First-principles data

At the r2SCAN level, CuAl2-type FeGe$_2$ shows a mean Bader basin volume (Fe) of 11.4 Å³ and a mean Bader basin volume (Ge) of 15.8 Å³.
At the r2SCAN+rVV10 shifted to the HSE06 gap level, C12H20Cl2N2O2Pd (space group P21) shows a refractive index at 589 nm (along b) of 1.67, a refractive index at 589 nm (at 41° from a) of 1.76 and a refractive index at 589 nm (at 26° from c) of 1.81.
At the HSE06 level, ICl$_3$ (space group P$\bar{1}$, triclinic) shows a computed band gap of 2.58 eV.
At the r2SCAN level, Ti$_3$WNi$_2$ (space group P4/mmm, tetragonal) shows an absorption of a small sphere in water (400 to 700 nm) of 12 μm²/μm³ and an absorption of a small sphere in water (700 to 1350 nm) of 4.8 μm²/μm³.
According to r2SCAN, CaMg$_2$MoN$_4$ (space group Pmn2$_1$, orthorhombic) has a nearest neighbours (Mo–N) of 1.85 Å, a nearest neighbours (Mg–N) of 2.08 Å and a nearest neighbours (Ca–N) of 2.33 Å.
At the r2SCAN+U level, Rb$_4$La$_3$PuO$_8$ (space group R$\bar{3}$m, rhombohedral) shows a site moments (Pu) of 4.44 μB.
At the r2SCAN level, K$_2$(AsF$_6$)F$_2$ (space group C2/m, monoclinic) shows an electrons per atom (filled shells, F 2p) of 5.5 and a band centre from the valence band top (filled shells, F 2p) of -2.60 eV.
At the r2SCAN level, YPd$_4$In$_2$Al (space group R$\bar{3}$m, rhombohedral) shows an interband ε2 (0.5 eV) of 66, an interband ε2 (0.75 eV) of 32, an interband ε2 (1 eV) of 23, an interband ε2 (1.25 eV) of 20, an interband ε2 (1.5 eV) of 14 and an interband ε2 (2 eV) of 7.5.
According to r2SCAN, scheelite-type LiScF$_4$ has a mean Bader charge (Li) of 0.92 e, a mean Bader charge (Sc) of 2.28 e and a mean Bader charge (F) of -0.80 e.
According to r2SCAN+rVV10, AgMn(IO3)4 (space group P-1) has a computed least direct gap of 1.43 eV and a computed band gap with spin-orbit coupling of 1.43 eV.
According to r2SCAN+rVV10, TaSe (space group R$\bar{3}$m, rhombohedral) has a plasma frequency of 1.71 eV, a rms Fermi velocity of 2.50 ×10⁵ m/s, a resistivity times mean free path of 46.1 ×10⁻¹⁶ Ω m², a lowest plasma frequency of 0.64 eV, a highest plasma frequency of 2.05 eV and a resistivity times mean free path along best axis of 32.7 ×10⁻¹⁶ Ω m².
According to r2SCAN, Th3Au4 (space group R-3) has an electrons per atom (filled shells, Th 6d) of 3.0, a band centre from the Fermi level (filled shells, Th 6d) of -2.66 eV, an electrons per atom (filled shells, Th 5f) of 0.5, a band centre from the Fermi level (filled shells, Th 5f) of -2.32 eV, an electrons per atom (filled shells, Au 5d) of 9.4 and a band centre from the Fermi level (filled shells, Au 5d) of -5.29 eV.
According to r2SCAN, Ag7PS6 (space group P213) has a field gradient Vzz (P) of 0.60 ×10²¹ V/m² and a field gradient's asymmetry (P) of 0.00.
According to r2SCAN, Ba2CaBiO6 (space group Fm-3m) has an absorption of a small sphere in water (400 to 700 nm) of 0.19 μm²/μm³ and an absorption of a small sphere in water (700 to 1350 nm) of 4.7 μm²/μm³.
At the r2SCAN level, Sc$_2$ZrAlN (space group P4/mmm, tetragonal) shows a mean interband ε2 from 800 to 2500 nm of 7.4.
According to r2SCAN, K$_2$ZrGe$_2$O$_6$ (space group C2/m, monoclinic) has a hole mass (at 2° from c) of 0.53 m_e, a hole mass (along b) of 1.0 m_e and a hole mass (at 2° from the normal to the bc plane) of 2.9 m_e.